DFT results

HSE06 ΔSCF on r2SCAN geometries gives an O atom (of a hydroxyl; neighbours Ga at 1.87 Å (which has 4 O), Zn at 2.01 Å (4 O); H at 0.969 Å; 0.97 Å from the defect) at interstitial H (charge -1; as a hydroxyl; nearest metals Ga at 2.4 Å, Zn at 2.5 Å, Zn at 2.9 Å, Zn at 2.9 Å and Ga at 3.1 Å) in a-InGaZnO4 (cooling rate 3 K/ps) (remark: a learned potential made the glass; metals trap two of the electrons, and in HSE06 such forms are almost never as stable as charge +1; without the cell's charged background, about 0.2 eV higher per unit of positive charge) a core-level O 1s binding-energy shift (relative to its element's mean in the defect-free film) of 1.80 eV.